formula, system, method, remark, result
the reaction Hf(NH3)Cp2Cl* → HfCp2Cl* + NH3* on Hf/N-terminated HfN(100), -, harmonic transition-state theory on RPBE//rev-vdW-DF2, -, "log10 of the forward rate constant in s⁻¹ (200 °C) 5.5; log10 of the forward rate constant in s⁻¹ (300 °C) 6.9; log10 of the forward rate constant in s⁻¹ (400 °C) 7.9; log10 of the backward rate constant in s⁻¹ (300 °C, per site at unit coverages) 1.6"
clean Ir(111) surface, "band of the symmetric Ir-N stretch of NH2 bonded to two Ir (2 modes per cell) at the reacting site after the step N2H4 → NH2* + NH2* (N2H4 dissociates at its N-N bond), slab model with a cell area of 1.0 nm²", GGA-PBEsol, such values missed their lab check in r2SCAN+rVV10; the product may have lower forms, harmonic wavenumber (intensity-weighted mean) 551 cm-1